First-principles data

Calculations on TlSbPo2 (space group P63/mmc) with r2SCAN+rVV10 yield a cell volume per atom of 35 Å³/atom. Calculations on Cu2CeSrO4 (space group C2/m) with r2SCAN+U yield a theoretical density of 5.05 g/cm3 and a formation energy with respect to competing phases of 27 meV/atom. Calculations on NbTi (space group Pnma) with r2SCAN+D4 (remark: the magnetic order is undecided) yield a magnetic moment per atom of 0.0 μ_B/atom. Calculations on the (0001) face of gallium beta-alumina (Al11GaO17) with r²SCAN yield an ionization energy of 6.2 eV. With r²SCAN, we obtain for Ta3YLa2O12 (space group C2/c) a cell volume per atom of 13 Å³/atom. Calculations on the (102) surface of CoFe4Te4 (space group Pmm2) with r²SCAN (remark: may be polar) yield a surface energy per unit area of 0.5 J/m². With r2SCAN+D4, we obtain for the W2Si3As3SeS3 (0001) surface (space group R3) a surface energy per unit area of 0.1 J/m². Calculations on MoInO3 (space group R-3) with HSE06 yield a calculated minimum direct energy gap of 2.14 eV and a theoretical density of 7.02 g/cm3. Calculations on Be2GeSiN4 (space group Pmn2_1) with HSE06 yield a magnetic moment per atom of 0.0 μ_B/atom. With r²SCAN, we obtain for Cu4B4TeSe7 (space group P1) a theoretical density of 5.79 g/cm3, a formation energy with respect to competing phases of 76 meV/atom and an E_coh per atom of 3.91 eV/atom. Calculations on Pd5TlAs (space group P4/mmm) with r2SCAN+rVV10 yield a theoretical density of 11.70 g/cm3, a formation energy with respect to competing phases of 107 meV/atom, an E_coh per atom of 4.23 eV/atom and a Fermi-level density of states of 0.23 per eV per atom. With r²SCAN, we obtain for GaSr2BaO4F (space group I4/mcm) a cell volume per atom of 15 Å³/atom. Calculations on Fe2TiO5 (ferric titanate) (space group C2/c) with r2SCAN+U yield a lowest optical phonon frequency at Γ of 95 1/cm. Calculations on Hf4LiS7 (space group R3m) with r2SCAN+rVV10 yield an incompressibility of 50 GPa. Calculations on Bi4Te (space group P-3m1) with r2SCAN+rVV10 yield a magnetic moment per atom of 0.0 μ_B/atom. Calculations on HfSnO4 (space group P2/c) (bands: hse06, direction: fastest, kelvin: 300, field: 50, length: 50) with ensemble Monte Carlo (on r2SCAN's valleys corrected by HSE06) yield an electron peak velocity v_peak of 1.71 10⁷ cm/s, a field E at which electron v_d reaches 90% of v_max of 440 kV/cm, a (v_peak − v_d(2E_peak))/v_peak for electrons of 15 %, a drift velocity of electrons in an electric field of 50 kV/cm of 0.58 10⁷ cm/s, an average electron energy at 50 kV/cm of 0.047 eV and a mean electron velocity over the first 50 nm of travel (E = 50 kV/cm) of 0.54 10⁷ cm/s.